Computed values

| Compound | Symmetry | System | Theory | Result |
|---|---|---|---|---|
| rhombohedral Ge$_{5}$Si$_{9}$ | #160 | -0.75% strain applied along the [0001] axis | PBE | hole mass (harmonic mean over directions) 0.152 m_e; energy relative to the unstrained cell 0.638 meV/atom; uniaxial stress, positive in tension -1.220 GPa |
| tetragonal GeBi$_{2}$Se$_{2}$Te$_{2}$ | #119 | - | LDA | volume 30.0 Å³/atom |
| Ti2NbAl5 | Pmm2 | -2% biaxial strain in the (100) plane | LDA | density of states within about 0.2 eV of the Fermi level 0.482 states/eV per atom |
| TaTi3Si3Ge | Pmm2 | +2.4% biaxial strain in the (001) plane, other dimensions held | PBEsol | mean distance to the nearest neighbour 2.606 Å; shortest distance from Si to its first shell of neighbours 2.584 Å; longest distance from Si to its first shell of neighbours 2.993 Å |